Computed values

With TM, we obtain for trigonal Fe2Si (P-3m1) (+0.5% biaxial strain parallel to (0001)) a mean density of states in a window of roughly ±0.2 eV centred on EF of 0.445 states/eV per atom, an electron spin polarization in an energy window around EF of 83.42 %, a max. atomic spin moment ms of 2.583 μB, an E_strain of 0.888 meV/atom and a direction-averaged in-plane stress σip (positive for tension) of 2.869 GPa.